Task: estimate the r2SCAN result for potassium calcium ruthenium oxide (K3Ca2RuO6) in C2/m.
Answer: quadrupole coupling size (Ru) 6.85 MHz and highest NQR line (Ru) 2.05 MHz

Q: What does r2SCAN give for the Y-Pt-In-Ga compound Y2Pt3InGa4 in P-4m2?
A: The absorption of a small sphere in water (400 to 700 nm) is 21 μm²/μm³ and the absorption of a small sphere in water (700 to 1350 nm) is 6.1 μm²/μm³.

Task: estimate the r2SCAN result for CuSe7SiY3 in P6_3.
Answer: mean Bader basin volume (Y) 15.5 Å³, mean Bader basin volume (Cu) 14.2 Å³, mean Bader basin volume (Si) 7.8 Å³ and mean Bader basin volume (Se) 29.9 Å³

Q: What does r2SCAN+rVV10 give for BaAg2GeSeS3 in Cm?
A: The field gradient Vzz (Ge) is 1.66 ×10²¹ V/m², the field gradient's asymmetry (Ge) is 0.63, the quadrupole coupling size (Ge) is 7.85 MHz, the highest NQR line (Ge) is 1.27 MHz, the field gradient Vzz (Se) is 28.4 ×10²¹ V/m² and the field gradient's asymmetry (Se) is 0.65.

Task: estimate the r2SCAN result for lanthanum platinum fluoride (LaPtF7) in P2_1/c.
Answer: mean Bader charge (La) 2.44 e, mean Bader charge (Pt) 2.10 e and mean Bader charge (F) -0.65 e

Q: What does r2SCAN shifted to the HSE06 gap give for CsIO6Sr2 in R3?
A: The refractive index at 589 nm (across c) is 1.78 and the refractive index at 589 nm (along c) is 1.76.

Q: What does r2SCAN+rVV10 give for As3GeSi2 in C2/m?
A: The mean electron effective mass is 0.40 electron masses.

Q: What does r2SCAN+U give for copper magnesium manganese oxide (Cu2MgMn3O8) in P4_332?
A: The site moments (Cu) is -0.15 μB and the site moments (Mn) is 2.79 μB.